Calculated properties

Br2 on O-precovered Ir(111) (quarter monolayer, fcc hollows, 2×2 periodicity) (molecular adsorption, coverage 0.98 nm⁻²) was studied in RPBE (remark: at best metastable, as a reacted form is lower in r2SCAN+rVV10), where its d_min(Br_ads-Ir_surf) equals 2.52 Å.